DFT results

GAM gives LaZrBi intermetallic (space group P4/nmm, tetragonal) a volume per atom of 31 Å³/atom.